First-principles data

K2Tl2Al3F13 (P2_1/m, monoclinic), temperature: 300 by Boltzmann equation in PET-MAD, on a structure that the potential relaxed and DFT didn't -> mean phonon thermal conductivity κph at 300 K from the Peierls-Boltzmann equation with a learned interatomic potential 1.02 W/m·K, κph at 300 K along the most thermally conductive direction, from the BTE using a machine learning potential (MLP) 2.22 W/m·K, lowest principal lattice thermal conductivity (LTC) at 300 K from a phonon BTE calculation with a machine learning potential (MLP) 0.29 W/m·K, max/min LTC anisotropy at 300 K (MLIP-BTE) 7.53, average lattice thermal conductivity without isotope scattering at 300 K from the Boltzmann transport equation with a machine-learned interatomic potential 1.02 W/m·K, avg. phonon linewidth/frequency (300 K, BTE, ML potential) 7.0 %
Sb2O3 (C2/m, monoclinic), temperature: 300 by Boltzmann equation in PET-MAD, on a structure that the potential relaxed and DFT didn't -> mean phonon thermal conductivity κph at 300 K from the Peierls-Boltzmann equation with a learned interatomic potential 4.26 W/m·K, κph at 300 K along the most thermally conductive direction, from the BTE using a machine learning potential (MLP) 10.09 W/m·K, lowest principal lattice thermal conductivity (LTC) at 300 K from a phonon BTE calculation with a machine learning potential (MLP) 1.01 W/m·K, max/min LTC anisotropy at 300 K (MLIP-BTE) 10.02, average lattice thermal conductivity without isotope scattering at 300 K from the Boltzmann transport equation with a machine-learned interatomic potential 4.27 W/m·K, avg. phonon linewidth/frequency (300 K, BTE, ML potential) 3.9 %